Computed values

B4CuLi6O10 (P1, triclinic) | AM05 | largest on-site spin moment: 0.578 μB
MnS6Te2 (C2/m, monoclinic), 2D sheet, layer count 2 | r²SCAN | largest on-site spin moment: 3.046 μB